DFT results

With ωB97M-V//ωB97X-D3(BJ), we obtain for the gas-phase dissociation MoOF3⁻ → MoOF2 + F⁻ (remark: not checked against measurements) a dissociation energy at 0 K of 3.65 eV.

With ωB97M-V//ωB97X-D3(BJ), we obtain for the gas-phase dissociation Zn(iBu)⁻ → Zn + iBu⁻ (remark: not checked against measurements) a dissociation energy at 0 K of 1.23 eV.

Calculations on the gas-phase dissociation AsPhCl2⁻ → AsPhCl + Cl⁻ with ωB97M-V//ωB97X-D3(BJ) (remark: not checked against measurements) yield a dissociation energy at 0 K of 1.17 eV.

With ωB97M-V//ωB97X-D3(BJ), we obtain for the gas-phase dissociation WEtCl5⁺ (rearranged) → WCl5 + C2H5⁺ (remark: not checked against measurements) a dissociation energy at 0 K of 1.67 eV.

Calculations on the gas-phase dissociation TiCl4(OMe2)⁺ → TiCl3(OMe2) + Cl⁺ with ωB97M-V//ωB97X-D3(BJ) (remark: not checked against measurements) yield a dissociation energy at 0 K of 6.12 eV.

Calculations on the gas-phase dissociation Bi(NMe2)⁺ → Bi⁺ + NMe2 with ωB97M-V//ωB97X-D3(BJ) (remark: not checked against measurements; an atom's spin-orbit lowering may be too small) yield a dissociation energy at 0 K of 1.89 eV.

Calculations on the gas-phase dissociation MoF(NH2)⁻ → Mo(NH2)⁻ + F with ωB97M-V//ωB97X-D3(BJ) (remark: not checked against measurements; a ground state's spin is unsure) yield a dissociation energy at 0 K of 5.80 eV.

Calculations on gas-phase elimination of atomic bromine from SiCl2Br2⁺ yielding SiCl2Br⁺ with ωB97M-V//ωB97X-D3(BJ) (remark: not checked against measurements) yield a dissociation energy at 0 K of 1.08 eV.

With ωB97M-V//ωB97X-D3(BJ), we obtain for the reaction C2H5⁺(g) → CH3(g) + CH2⁺(g) (parent molecule: ethyl radical) (remark: not checked against measurements) a dissociation energy at 0 K of 6.56 eV.

Calculations on the gas-phase dissociation InMe2(OH)⁺ → InMe2 + OH⁺ with ωB97M-V//ωB97X-D3(BJ) (remark: not checked against measurements) yield a dissociation energy at 0 K of 8.30 eV.

With ωB97M-V//ωB97X-D3(BJ), we obtain for the gas-phase dissociation hmds⁺ (rearranged) → (CH3)2SiNSi(CH3)3⁺ + CH3 (parent molecule: bis(trimethylsilyl)aminyl radical) (remark: not checked against measurements) a dissociation energy at 0 K of 3.80 eV.

With ωB97M-V//ωB97X-D3(BJ), we obtain for the gas-phase dissociation SiH2(OEt)2⁺ → SiH(OEt)2⁺ + H (remark: not checked against measurements) a dissociation energy at 0 K of 0.49 eV.